| Compound | System | Method | Remark | Average bond length for the stretching mode [angstrom] |
|---|---|---|---|---|
| amorphous SiO2 with 4.1 OH per nm² | band of the O-H stretch of hydrogen-bonded OH bonded to Si (one mode per cell) at the reacting site after the step O-H* + O-HfBr3* → (O)2HfBr2* + HBr (earlier: HfBr4 binds at O-H and loses Br as HBr), 1.5 nm² cell | GGA-PBEsol | one small patch, and a learned potential made the glass; the product may have lower forms | 0.989 |